Computed values

We ran r2SCAN on SrHgGeSe4 (space group Ama2) and found that its ΔHf is -0.92 eV per atom.

When TlIn(BO3)2 (space group R-3) is calculated with r2SCAN, the ΔHf is -2.00 eV per atom.

When CaP5 (space group P21/m) is calculated with PBEsol, the volume is 19.2 Å³/atom.

We ran r2SCAN on AlTa2N3 (space group R3m) and found that its net magnetization is 0.00 Bohr magnetons per atom.